DFT results

Compound & Space group & Case & Functional & Result \\
\hline
NaSbP2S6 & P21 & - & r²SCAN & max. EO coefficient r_ij 12.9 pm/V; maximum electro-optic figure of merit n³r 161 pm/V; largest n³r divided by the dielectric constant along the field 13.6 pm/V \\
P2Te2O9 & Cc & calculated at 300 K & r²SCAN & upper cut-off frequency enclosing 50% of the integrated spectral thermal conductivity κ(ω) 43 cm-1; upper cut-off frequency enclosing 90% of the integrated spectral thermal conductivity κ(ω) 120 cm-1 \\